Computed values

SevenNet-0 (machine-learned potential) predicts that NiSr2Ge (R3m) has a formation enthalpy of -0.43 eV atom⁻¹.

LDA gives ordered Hf1.5Zr1.5Rh2Cu (I4/mmm) (remark: doubtful: it includes the strain energy of another functional's geometry) a formation enthalpy of -0.57 eV atom⁻¹.

PBEsol gives Cs2NaLiMn2Te4 (C222) (remark: not the ground state) a formation enthalpy of -0.65 eV atom⁻¹.

optB86b-vdW gives B5P2AsSb2 (C2) a formation enthalpy of 0.02 eV atom⁻¹.

PET-OMat-S (machine-learned potential) gives PtRu2 (P-6m2) a formation enthalpy of 0.04 eV atom⁻¹.

PBEsol gives TiAg2SeTe2 (Cmc21) a formation enthalpy of -0.31 eV atom⁻¹.

PBEsol predicts that Mg3Be2Se5 (R3m) has a formation enthalpy of -0.96 eV atom⁻¹.

r²SCAN predicts that ordered Ta0.5Nb0.5CuSi2 (P4mm) has a formation enthalpy of -0.41 eV atom⁻¹.

HSE06 predicts that MgCdZnS3 (Cm) has a formation enthalpy of -1.10 eV atom⁻¹.

r²SCAN predicts that In2Al2AsBi3 (P3m1) has a formation enthalpy of -0.10 eV atom⁻¹.

r²SCAN predicts that Mg2ScAu (P4mm) has a formation enthalpy of -0.43 eV atom⁻¹.

SCAN predicts that Hg6S2Te3Se (P1) (remark: doubtful: it includes the strain energy of another functional's geometry) has a formation enthalpy of -0.16 eV atom⁻¹.